Computed values

- MnAl₃ intermetallic, (100) film, thickness: approx. 9 Å: r²SCAN D(E) averaged from about 0.2 eV below to about 0.2 eV above E_F 0.394 states/eV per atom, spin polarization near E_F 31.35 %, maximum site-projected spin moment 4.057 Bohr magnetons
- NbV₂Mo intermetallic (space group P4/mmm), (110) facet, 4.3 Å thick: r²SCAN D(E) averaged from about 0.2 eV below to about 0.2 eV above E_F 1.522 states/eV per atom
- ordered Hf₀.₅Zr₀.₅Ag, (110) film, about 7 Å thick, with titanium in place of the outermost zirconium: HSE D(E) averaged from about 0.2 eV below to about 0.2 eV above E_F 0.496 states/eV per atom, spin polarization near E_F 7.82 %, maximum site-projected spin moment 1.449 Bohr magnetons
- Mn₄AlC₂As (space group P-6m2), (11-20) facet, 4.4 Å thick: HSE D(E) averaged from about 0.2 eV below to about 0.2 eV above E_F 0.260 states/eV per atom, spin polarization near E_F -5.53 %, maximum site-projected spin moment 3.183 Bohr magnetons
- Fe₃Pt₂Ni intermetallic (space group P4/mmm), (101) facet, 10.3 Å thick: vdW-DF-cx D(E) averaged from about 0.2 eV below to about 0.2 eV above E_F 0.885 states/eV per atom, spin polarization near E_F -57.90 %, maximum site-projected spin moment 3.071 Bohr magnetons
- ordered Hf₀.₂Ti₀.₈C (space group I4/mmm), (110) facet, 6.6 Å thick: optB88-vdW D(E) averaged from about 0.2 eV below to about 0.2 eV above E_F 0.199 states/eV per atom
- Y₃Ru₂Au intermetallic (space group P4/mmm), (110) facet, 9.6 Å thick: DFT-LDA D(E) averaged from about 0.2 eV below to about 0.2 eV above E_F 0.808 states/eV per atom
- Nb₆Mo₅Ru intermetallic (space group Immm), (001) facet, 6.8 Å thick: r²SCAN D(E) averaged from about 0.2 eV below to about 0.2 eV above E_F 1.152 states/eV per atom
- Ca₄PtAu intermetallic (space group P4/mmm), (101) facet, 4.0 Å thick: mBEEF D(E) averaged from about 0.2 eV below to about 0.2 eV above E_F 0.697 states/eV per atom
- RuIn3, (100) film, about 10 Å thick, with Al for the outermost In: r²SCAN D(E) averaged from about 0.2 eV below to about 0.2 eV above E_F 0.371 states/eV per atom
- FeNi₄ intermetallic, (100) film, approximately 7 Å thick, {211} in cubic notation: r²SCAN D(E) averaged from about 0.2 eV below to about 0.2 eV above E_F 1.094 states/eV per atom, spin polarization near E_F -72.32 %, maximum site-projected spin moment 3.020 Bohr magnetons
- lanthanum zinc oxide La₄Zn₂O (space group I4/mmm), (001) facet, 21.8 Å thick: DFT-LDA D(E) averaged from about 0.2 eV below to about 0.2 eV above E_F 0.761 states/eV per atom
- ZrAu₂Al intermetallic (space group Fm-3m), (110) facet, 9.3 Å thick: WC D(E) averaged from about 0.2 eV below to about 0.2 eV above E_F 0.648 states/eV per atom
- aluminum niobium carbide AlNbC₂ (space group R-3m), (11-20) facet, 4.7 Å thick: GGA-PBEsol D(E) averaged from about 0.2 eV below to about 0.2 eV above E_F 0.434 states/eV per atom
- Cu2AsSe2S (space group Cmc21), (010) surface, 3.7 Å film: r²SCAN+rVV10 (remark: doubtful) D(E) averaged from about 0.2 eV below to about 0.2 eV above E_F 0.471 states/eV per atom
- Hf3ZrCo2 (space group Pmc21), (110) surface, 11.4 Å film: HISS D(E) averaged from about 0.2 eV below to about 0.2 eV above E_F 0.507 states/eV per atom
- CaZn intermetallic (space group Pm-3m): GGA-PBEsol D(E) averaged from about 0.2 eV below to about 0.2 eV above E_F 0.662 states/eV per atom, average electron speed at the Fermi level 6.184 10⁵ m/s
- ordered Hf₀.₈Ti₀.₂C, (100) film, approximately 7 Å thick, {310} in cubic notation: GGA-PBEsol D(E) averaged from about 0.2 eV below to about 0.2 eV above E_F 0.125 states/eV per atom
- TiRh₈ intermetallic (space group I4/mmm), (110) facet, 17.1 Å thick: r²SCAN+SOC D(E) averaged from about 0.2 eV below to about 0.2 eV above E_F 1.264 states/eV per atom
- TiTa₂W₂Mo₄ intermetallic (space group C2/m), (100) facet, 12.8 Å thick: HSE D(E) averaged from about 0.2 eV below to about 0.2 eV above E_F 0.559 states/eV per atom
- Zr2TaFe, (110) film, about 9 Å thick: r²SCAN D(E) averaged from about 0.2 eV below to about 0.2 eV above E_F 0.691 states/eV per atom, spin polarization near E_F -11.07 %
- CaMgAl (space group P-62m), (10-10) surface, 6.8 Å film: r²SCAN (remark: doubtful) D(E) averaged from about 0.2 eV below to about 0.2 eV above E_F 0.785 states/eV per atom
- gold indium antimonide Au₆In₃Sb₂ (space group P2₁/c), (001) facet, 9.8 Å thick: HISS (remark: doubtful: the cells may differ in a second way, such as a distortion that only some of them made, so their differences needn't come from the stated change) D(E) averaged from about 0.2 eV below to about 0.2 eV above E_F 0.320 states/eV per atom
- Pt₃AgCu₈ intermetallic (space group C2/m), (001) facet, 6.4 Å thick: HSE (remark: doubtful) D(E) averaged from about 0.2 eV below to about 0.2 eV above E_F 0.223 states/eV per atom
- Sc6PdSi2 (space group P-62m): GGA-PBEsol D(E) averaged from about 0.2 eV below to about 0.2 eV above E_F 1.572 states/eV per atom, modulus of rigidity (Hill average) 33.98 GPa, Hill Young's modulus E_H 90.23 GPa, second-order elastic constant C11 126.5 GPa, second-order elastic constant C12 77.01 GPa, second-order elastic constant C13 69.82 GPa
- ordered YIn₀.₂Al₀.₈ (space group P4/mmm): GGA-PBEsol D(E) averaged from about 0.2 eV below to about 0.2 eV above E_F 0.351 states/eV per atom, modulus of rigidity (Hill average) 32.61 GPa, Hill Young's modulus E_H 84.30 GPa, second-order elastic constant C11 84.02 GPa, second-order elastic constant C12 58.51 GPa, second-order elastic constant C13 61.49 GPa
- zirconium titanium molybdenum carbide ZrTiMo₂C₄ (space group C2/m), (010) facet, 7.7 Å thick: GGA-PBEsol D(E) averaged from about 0.2 eV below to about 0.2 eV above E_F 0.544 states/eV per atom
- ZrTa2 (space group P63/mmc), (10-10) surface, 14.4 Å film: GGA-PBEsol D(E) averaged from about 0.2 eV below to about 0.2 eV above E_F 1.348 states/eV per atom
- Ti2GaC MAX phase (space group P63/mmc), (10-10) surface, 13.2 Å film: HSE D(E) averaged from about 0.2 eV below to about 0.2 eV above E_F 0.358 states/eV per atom
- ordered Ta₀.₅Nb₀.₅Se₄ (space group P422), (100) facet, 11.8 Å thick: r²SCAN D(E) averaged from about 0.2 eV below to about 0.2 eV above E_F 0.399 states/eV per atom
- La₂Mn₂CGe₂ (space group C2/m), (010) facet, 4.1 Å thick: GGA-PBEsol D(E) averaged from about 0.2 eV below to about 0.2 eV above E_F 0.860 states/eV per atom, spin polarization near E_F -9.64 %, maximum site-projected spin moment 1.835 Bohr magnetons
- ordered Ba₀.₅Ca₀.₅Au (space group Fm-3m), (110) facet, 5.3 Å thick: HSE (remark: doubtful) D(E) averaged from about 0.2 eV below to about 0.2 eV above E_F 0.493 states/eV per atom